Simulation summary

## thortveitite-type In2Ge2O7, copper substituting for indium, site fraction 1/6
HSE06 results
lattice parameter along the a axis: 6.583 Å
unit cell dimension b: 8.759 Å
cell parameter along the c axis: 4.916 Å
⟨d⟩ from the doped site to its 6 NNs: 2.011 Å
volumetric strain based on volume per atom: -2.907 %